{"compound": "zinc-blende SiC", "system": "defect pair of B substituting for C and B substituting for Si, 3C polytype, charge +1, spin 1/2, about Cs symmetry, nucleus: Si with 3 C at 1.87 to 1.90 Å and 1 B at 1.93 Å, 1.93 Å from the atom with the most spin", "method": "HSE", "remark": "probably depends on the cell's size", "Voronoi spin population of the atom [electrons]": 0.001, "site-projected net spin of s character (PAW sphere) [electrons]": -0.002, "atomic p spin population ρp (PAW sphere) [electrons]": -0.005, "integrated d spin density inside the atomic PAW sphere [electrons]": 0.006}